Calculated properties

| Formula | Space group | Case | Theory | Remark | Work function Φ [eV] | experiment |
|---|---|---|---|---|---|---|
| Ni7Zr2(001) slab | C2/m | 11.9 Å thick | DFT-HSE06 | - | 4.72 | - |
| CuLa3(100) slab | Pnma | 3.5 Å thick | DFT-PBEsol | doubtful: this method may have relaxed the cell to another structure than the given one | 3.07 | - |
| Hf6Zn7(10-11) slab | R-3m | 8.8 Å thick | DFT-PBEsol | - | 3.76 | - |
| Hf2Se | - | film with its surfaces parallel to the (0001) planes, approximately 12 Å thick | DFT-r2SCAN | - | 4.15 | - |
| CaYO4 | Cm | (010) surface, 5.6 Å film | SOGGA | - | 4.82 | - |
| Au6CuIn2 | P42/mnm | (001) surface, 8.0 Å film | DFT-r2SCAN | - | 4.58 | - |
| MoSi2 | Pnma | (001) surface, 16.7 Å film | DFT-HSE06 | - | 3.67 | MoSi2 (I4/mmm): work function = 4.5 eV |
| CHf2Pb(11-20) slab | P63/mmc | 6.7 Å thick | EV93 | - | 3.10 | - |